Calculated properties

Formula; Symmetry; System; Theory; Remark; Arrhenius activation energy at 300 °C of the net-transport (not tracer) diffusivity of Lu (along a) [eV]; Log10 of the net-transport (not tracer) diffusivity of Lu in cm²/s at 100 °C (along a); Log10 of the net-transport (not tracer) diffusivity of Lu in cm²/s at 300 °C (along a); Log10 of the net-transport (not tracer) diffusivity of Lu in cm²/s at 400 °C (along a)
LuSi; Cmcm; 0.2 at.% excess Lu; PBEsol + transition-state theory with r2SCAN vibrations; "the same calculation in r2SCAN missed its lab check on diffusion in compounds; a lower path may exist"; 3.61; -51.5; -34.5; -29.8